DFT results

1. hydroxylated monoclinic HfO2(-111), with 2.3 terminal OH and 2.3 bridging OH per nm², band of the Mo-O stretch of OH bonded to Mo (one mode per cell) at the reacting site after the step O-MoO2Cl* + H2O → O-MoO2(OH)* + HCl (earlier: MoO2Cl2 binds at O-H and loses Cl as HCl), 1.3 nm² cell: r2SCAN+rVV10 (remark: not checked against measurements; the product may have lower forms) infrared intensity I⊥ (per cell, field perpendicular to the surface plane) 93 km/mol
2. GaN, Vac_{N}-B_{Ga}, charge +3, Cs symmetry, local vibrational mode: the 6th highest of 9, mostly of atoms other than the defect's B, in a phonon gap: DFT (r2SCAN) (remark: its lab check passed, but had no case like this) isotopic shift Δν in the harmonic approximation (¹⁰B relative to ¹¹B at the B atom of the defect) 0.7 1/cm
3. clean Rh(111) surface after uptake of 12.1 S atoms/nm², reaction 1/2 S2(g) → S(surface), 0.75 nm² cell: r2SCAN+rVV10 (remark: this method missed its lab check; a rebuilt layer, which a real surface needn't reach; r2SCAN+rVV10's magnetism here may be an artefact) mean ΔE_rxn from zero up to this coverage -2.25 eV, mean energy change of the reaction on going from 8.0 nm⁻² to this coverage -1.32 eV
4. tellurium-doped GaAlAs2 (P-4m2) containing 3.4×10²⁰ cm⁻³ of substitutional Te_As (1.56% of that sublattice), ordered alloy, periodic array of neutral dopants, at the undoped r2SCAN lattice, no spin-orbit coupling: TASK on r2SCAN geometries (remark: not checked against measurements) Fermi level position above the conduction band edge of the undoped host in the rigid-band approximation (RBA) at the same electron count 0.369 eV, rigid-band density of states at the Fermi level of the undoped host at the same electron concentration 2.9e+21 per eV per cm³
5. bare 4H-SiC(11-20), C atom (bonded to 3 H and Si; one of 3 alike) of intact adsorbed SiMe3(NMe2), coverage 0.93 per nm²: r2SCAN ΔSCF on r2SCAN+rVV10 geometries (remark: its lab check passed, but had no case like this; at best metastable, as a reacted form is lower) C 1s core-level binding energy (CLBE, from the surface's pre-adsorption vacuum level, aligned to one measured peak) 289.95 eV, XPS chemical shift of C 1s from the substrate component 2.14 eV, ΔBE_initial(C 1s) vs. substrate peak 0.50 eV, ΔBE_final(C 1s) vs. substrate peak 1.64 eV
6. gas-phase dissociative electron ionization of NbF5(py) with loss of F⁺, leaving neutral NbF4(py) and 2 outgoing electrons, py: pyridine: ωB97M-V//ωB97X-D3(BJ) (remark: not checked against measurements) thermochemical threshold at 0 K 22.78 eV
7. bare Ir(111), C atom (bonded to 3 H and C; one of 4 alike) of intact adsorbed Zr(NEtMe)4, coverage 0.63 per nm²: RPBE ΔSCF on r2SCAN+rVV10 geometries (remark: its lab check passed, but had no case like this; a charge-transfer final state, so the main line may lie higher) C 1s core-level binding energy (CLBE, Fermi-level reference, aligned to one measured peak) 284.65 eV
8. third transition state in the aqueous cleavage of the Ge-Ge bond of GeH2(GeH3)-GeH3 (a cluster model of germanium) by F⁻, 2 further explicit waters, etchant at 1 mol/L, direct path with no adduct; at this point: H transfer: B3LYP-D4/C-PCM length of the Ge–Ge bond to the leaving group 4.236 angstrom, magnitude of the imaginary wavenumber 1401 1/cm
9. W [Pm-3n, No. 223], Pd_{i} migration: PBEsol on r2SCAN geometries (remark: not checked against measurements) formation energy of the highest transition state for Pd migration, referenced to bulk Pd 7.69 eV
10. zinc-blende GaAs [F-43m], Ir on Ga's site, in its lowest form at each charge: DD-r2SCAN (remark: the spin is unsure) ε(−/0) − Ev 0.83 eV, pressure coefficient of ε(0/-1) − EV 8 meV/GPa, shift per unit pressure of the (0/-1) trap depth measured from the conduction band edge, EC − ET 105 meV/GPa
11. alpha-Al2O3 [R-3c, No. 167], Ta_{Al} defect, neutral, 2 unpaired electrons, 1e20 defects/cm³: HSE06 (partly with r2SCAN force constants) + T-matrix and Boltzmann transport (remark: the same calculation in r2SCAN missed its lab check; leaves out scattering by the defect's spin or reorientation; the force constants are rough) ⟨τph-def⁻¹⟩ at 2 THz 5.5 ns⁻¹, ⟨τph-def⁻¹⟩ at 3 THz 84 ns⁻¹, ⟨τph-def⁻¹⟩ at 4 THz 520 ns⁻¹, ⟨τph-def⁻¹⟩ at 6 THz 160 ns⁻¹, ⟨τph-def⁻¹⟩ at 8 THz 140 ns⁻¹, ⟨τph-def⁻¹⟩ at 12 THz 150 ns⁻¹
12. a-InGaO (In:Ga = 1:1), O atom (bonded to 1 In and 2 Ga at 1.88 to 2.17 Å), defect-free, quenched sample 8: LAK on r2SCAN geometries (remark: such values missed their lab check; a learned potential made the glass) ¹⁷O quadrupolar coupling constant C_Q 4.13 MHz